Calculated properties

Q: What does SCAN give for rutile-type tungsten dioxide (remark: doubtful: it includes the strain energy of another functional's geometry)?
A: The formation energy from the elements is -1.97 eV/atom.
As measured, WO2 (P21/c) has a formation enthalpy of -589.5 kJ/mol (298.15 K).

Task: estimate the DFT (PBE) result for monoclinic Y$_{3}$InN$_{4}$ (space group C2/m) (ordered C2/m structure with 46% unlike-atom pairs).
Answer: formation energy from the elements -1.21 eV/atom